DFT results

compound  case  functional  remark  Fermi level, counted upwards from the conduction band minimum, at which the ion takes two electrons and parts into a neutral O vacancy and a distant ion (charge +1) [eV]
O-site F in amorphous In-Zn mixed oxide ([In]:[Zn] = 5:1)  at an O site originally bonded to Zn at 1.87 Å, Zn at 1.91 Å, In at 2.03 Å  DD-PBE0  a learned potential made the glass; not checked against measurements; one site in one model  0.67